Computed values

hydroxylated (0001) surface of α-quartz SiO2 with 9.7 geminal Si-OH groups per nm², etch step (*O)2SiF2 + H2O(g) + H2O(g) → (*O)SiF2(OH) + *OH + H2O(g) (H2O breaking the Si-O back bond, with a second H2O as the proton's relay), cell area 1.44 nm² by r²SCAN+rVV10 (remark: this method missed its lab check on barriers) → activation barrier (from the adsorbed state) 1.34 eV, transition-state energy (relative to the separated reactants) 0.06 eV, reverse barrier (from the adsorbed products) 0.79 eV
CN adlayer on the Cu(111) surface, supercell area of 0.9 nm² by RPBE//rev-vdW-DF2 (remark: the surface itself rearranges) → mean formation energy per adsorbate (7.8 per nm², against CH4(g), NH3(g) and H2(g)) 3.46 eV
amorphous phase of AlN, one Ar atom, transition state at the bottleneck of one cell, ring of 6 Al and 6 N atoms, centered 1.91 Å from the nearest atom of the unperturbed glass, shortest Ar–Al distance 2.25 Å by r²SCAN+rVV10 (remark: a learned potential made the glass; bonds of the glass change; a lower path may be missing) → harmonic wavenumber of the guest with the glass held still (highest mode) 400 cm-1, harmonic wavenumber of the guest with the glass held still (2nd highest mode) 280 cm-1
OH-terminated amorphous InGaZnO4 (6.9 OH nm⁻²), surface Ga atom (bonded to 4 O, and to Cl of the adsorbate; 1.0 Å below the adsorbate-free surface's top heavy atom) beside the adsorbed product of the step O-H* + TiCl4 → O-TiCl3* + HCl, surface concentration Γ = 0.86 nm⁻² by r²SCAN+rVV10 (remark: one small patch, and a learned potential made the glass; the surface is metastable, as it has a lower form; the product may have lower forms) → shortest bond length Ga-O 1.86 Å, longest bond length Ga-O 1.94 Å, bond length Ga-Cl (to the adsorbate) 2.40 Å